Calculated properties

AM05 gives CoCu3 (space group Pm-3m) (spins tetrahedral) a net magnetization of 0.00 μB/atom.

hybrid DFT (HSE06) gives UIr2Si2 (space group P4/nmm) (remark: not the ground state) a net magnetization of 0.46 μB/atom.